{"compound": "Ba1 O6 Pd1 Te1", "space_group": "P312", "system": "oxygen vacancy", "method": "r2SCAN with HSE06 band edges", "trap level E_t − E_v (+/2+) [eV]": 0.70, "trap depth E_c − E_t (+/2+) [eV]": 2.62, "trap level E_t − E_v (0/+) [eV]": 1.68, "donor ionization energy (0/+) [eV]": 1.64, "acceptor ionization energy (-/0) [eV]": 2.67, "trap depth E_c − E_t (-/0) [eV]": 0.64}